DFT results

- adlayer of MoCp on Mo(321), 1.11 nm² cell: optB88-vdW//rev-vdW-DF2 (remark: not checked against measurements; at best metastable in rev-vdW-DF2; lies above a mixture of thinner and denser layers in rev-vdW-DF2) mean formation energy per adsorbate (5.4 per nm², against Mo(s), CH4(g) and H2(g)) 5.76 eV
- an adlayer of (CH3)3CN on Si-terminated tetragonal MoSi2(112), 1.24 nm² cell: RPBE//rev-vdW-DF2 (remark: not checked against measurements) mean formation energy per adsorbate (0.8 per nm², against CH4(g), NH3(g) and H2(g)) 3.59 eV, mean formation energy per adsorbate (1.6 per nm², against CH4(g), NH3(g) and H2(g)) 3.69 eV, mean formation energy per adsorbate (2.4 per nm², against CH4(g), NH3(g) and H2(g)) 3.96 eV, mean formation energy per adsorbate (3.2 per nm², against CH4(g), NH3(g) and H2(g)) 4.26 eV, mean formation energy per adsorbate (4.0 per nm², against CH4(g), NH3(g) and H2(g)) 4.68 eV
- SiCl adlayer on the Si-terminated C54 TiSi2(111) surface, 1.36 nm² cell: optB88-vdW//rev-vdW-DF2 (remark: not checked against measurements; the surface itself rearranges; at best metastable in rev-vdW-DF2) mean formation energy per adsorbate (5.9 per nm², against SiH4(g), HCl(g) and H2(g)) -1.19 eV, mean formation energy per adsorbate (11.0 per nm², against SiH4(g), HCl(g) and H2(g)) -0.76 eV